Relaxed structures from a DFT study of interstitial As in GeSi3 (P-4m2)

They can include metastable forms and reference structures, such as a clean host or a free molecule. Learned potentials proposed many of the starting structures, and made any amorphous part.

A periodic cell (AsGe12Si36, charge -1), relaxed in r2SCAN with forces of up to 0.19 eV/Å left:
49
Lattice="-3.8855 -7.7711 -5.4926 3.8855 -7.7711 5.4926 -7.7711 3.8855 5.4926" pbc="T T T"
Si -5.794 -5.92 -2.791
Si -1.994 -9.817 -2.607
Si -2.017 -5.749 -2.587
Si -5.739 -3.963 -1.53
Si -5.833 -7.792 -1.388
Si -1.961 -7.79 -1.387
Si -2.016 -11.744 -1.301
Si -2.05 -3.816 -1.293
Ge -0.016 -11.688 0.024
Ge -3.891 -7.806 0.041
Ge -7.804 -7.648 -0.026
Ge -11.583 -3.929 -0.021
Ge -3.988 -3.886 0.104
Ge -0.058 -3.877 0.055
As -8.569 -3.903 1.139
Si 0.016 -9.699 1.348
Si 0.048 -13.641 1.389
Si -3.91 -9.748 1.444
Si -3.904 -5.862 1.444
Si -0.03 -5.838 1.427
Si -3.912 -1.926 1.445
Si 0.005 -1.959 1.452
Si -7.741 -5.968 1.659
Si -7.761 -1.81 1.74
Si -5.961 -9.687 2.631
Si -1.895 -9.738 2.696
Si 1.915 -9.719 2.751
Si -1.963 -5.866 2.789
Si 1.916 -5.839 2.763
Si -1.953 -1.969 2.781
Si -5.769 -5.884 2.875
Si -5.761 -1.893 2.891
Si -5.997 -11.699 3.771
Si -5.849 -7.872 4.116
Si -1.956 -7.837 4.083
Si 1.963 -7.791 4.085
Si -5.818 -3.889 4.112
Si -1.977 -3.916 4.122
Si -5.884 0.071 4.145
Ge -3.925 -10.805 4.473
Ge -3.908 -7.909 5.49
Ge 0.004 -7.798 5.473
Ge -7.771 -3.871 5.482
Ge -3.92 -3.873 5.537
Ge -0.059 -3.941 5.57
Si -3.962 -5.885 6.827
Si -3.979 -1.846 6.808
Si -0.026 -5.902 6.915
Si -2.029 -5.926 8.142

A periodic cell (AsGe12Si36, atomic moments summing to 0.5 μB), relaxed in r2SCAN with forces of up to 0.25 eV/Å left:
49
Lattice="-3.8855 -7.7711 -5.4926 3.8855 -7.7711 5.4926 -7.7711 3.8855 5.4926" pbc="T T T"
Si -1.95 -9.747 -2.751
Si -5.874 -5.836 -2.732
Si -1.972 -5.845 -2.745
Si -1.999 -11.655 -1.355
Si -5.833 -7.8 -1.433
Si -1.941 -7.796 -1.42
Si -5.872 -3.895 -1.388
Si -2.008 -3.955 -1.335
Ge -0.048 -11.66 0.042
Ge -3.893 -7.794 -0.024
Ge -0.017 -7.798 0.025
Ge -7.818 -3.929 0.018
Ge -3.945 -3.933 0.043
Ge -0.02 -3.918 0.018
Si -7.841 -1.945 1.343
Si 0.065 -1.907 1.302
Si -0.038 -13.618 1.412
Si -3.929 -9.689 1.416
Si -0.056 -9.729 1.439
Si -7.802 -5.905 1.375
Si -3.927 -5.879 1.402
Si -0.021 -5.854 1.406
Si -3.915 -1.968 1.4
Si -1.861 -1.867 2.587
Si -5.87 -5.89 2.718
Si -1.969 -5.864 2.713
Si -5.914 -1.957 2.682
Si -2 -9.704 2.78
Si 1.852 -5.841 2.838
Si 1.812 -9.779 2.877
Si -5.769 -9.613 2.876
Si -1.794 -3.816 3.838
Si -5.992 -3.915 3.946
Si -5.823 -11.662 4.05
Si -1.977 -7.753 4.115
Si 1.903 -7.796 4.135
Si -5.849 -7.694 4.175
Si -5.814 -0.158 4.173
Ge -3.907 -3.197 4.687
Ge -7.75 -11.627 5.44
Ge -0.044 -7.786 5.523
Ge -3.914 -7.741 5.522
Ge -0.081 -3.889 5.537
Ge -3.864 -0.164 5.518
As -3.078 -4.083 6.754
Si -0.07 -5.862 6.929
Si -3.96 -6.133 7.245
Si -3.894 -1.924 7.177
Si -1.913 -5.987 8.417

A periodic cell (AsGe24Si72, atomic moments summing to 0.5 μB), relaxed in r2SCAN:
97
Lattice="7.7711 0 -10.9852 3.8855 11.6566 -5.4926 7.7711 3.8855 10.9852" pbc="T T T"
Si 9.884 7.837 -12.662
Si 9.733 11.638 -12.406
Si 13.602 11.638 -12.378
Ge 11.612 7.769 -10.98
Ge 11.657 11.654 -10.982
As 8.59 7.598 -9.767
Si 7.771 1.949 -9.564
Si 11.619 5.809 -9.567
Si 11.633 9.727 -9.57
Si 15.559 13.57 -9.535
Si 7.769 9.798 -9.38
Si 7.709 5.546 -9.288
Si 5.825 1.929 -8.234
Si 9.712 1.921 -8.216
Si 13.584 9.705 -8.24
Si 13.597 13.585 -8.226
Si 9.762 5.696 -8.097
Si 9.762 9.789 -8.126
Si 5.827 7.758 -6.877
Si 9.717 7.755 -6.882
Si 13.585 7.761 -6.9
Si 13.599 11.648 -6.885
Si 5.852 11.693 -6.897
Si 5.802 3.83 -6.84
Si 9.762 3.788 -6.777
Si 9.757 11.718 -6.822
Ge 3.873 3.839 -5.466
Ge 7.765 3.866 -5.462
Ge 3.897 7.765 -5.48
Ge 7.777 7.764 -5.486
Ge 11.651 7.754 -5.489
Ge 7.783 11.659 -5.475
Ge 15.546 11.655 -5.497
Ge 11.704 3.849 -5.419
Ge 11.688 11.676 -5.448
Si 3.973 9.776 -4.172
Si 3.887 1.906 -4.076
Si 7.765 1.93 -4.068
Si 3.897 5.809 -4.104
Si 7.768 5.828 -4.083
Si 11.665 5.83 -4.069
Si 7.78 9.712 -4.081
Si 11.646 9.7 -4.098
Si 15.539 9.704 -4.112
Si 15.547 13.612 -4.108
Si 11.617 13.659 -4.125
Si 17.587 13.685 -2.902
Si 1.952 1.951 -2.752
Si 5.821 5.838 -2.752
Si 13.589 9.662 -2.789
Si 13.544 13.637 -2.824
Si 5.826 1.948 -2.733
Si 9.713 5.825 -2.745
Si 13.607 5.826 -2.738
Si 5.845 9.703 -2.743
Si 9.72 9.707 -2.74
Si 13.429 11.653 -1.566
Si 1.941 3.898 -1.393
Si 5.803 3.908 -1.42
Si 9.707 3.887 -1.409
Si 13.612 3.89 -1.4
Si 5.812 7.77 -1.389
Si 9.704 7.767 -1.396
Si 13.59 7.769 -1.391
Si 9.712 11.654 -1.394
Ge 15.53 12.303 -0.84
Ge 0.035 0.049 -0.035
Ge 3.88 3.876 0.008
Ge 7.743 3.914 -0.04
Ge 11.654 3.888 -0.017
Ge 7.761 7.764 0.005
Ge 11.646 7.756 0.003
Ge 15.534 7.766 -0.001
Ge 7.771 11.649 0.011
Ge 11.651 11.65 0.026
Ge 15.549 15.481 -0.022
Si 3.874 1.942 1.423
Si 7.757 5.826 1.408
Si 11.653 5.818 1.409
Si 7.76 9.708 1.41
Si 11.637 9.696 1.411
Si 11.652 13.605 1.412
Si 5.806 5.816 2.743
Si 9.707 5.812 2.748
Si 5.822 1.943 2.754
Si 13.497 9.649 2.849
Si 9.699 9.7 2.755
Si 9.727 13.579 2.774
Si 13.547 13.608 2.799
Si 5.829 3.882 4.103
Si 9.707 3.866 4.086
Si 9.715 7.755 4.095
Si 9.731 11.642 4.106
Ge 7.774 3.886 5.497
Ge 7.761 7.756 5.476
Si 7.775 5.833 6.901
Si 9.72 9.676 8.186
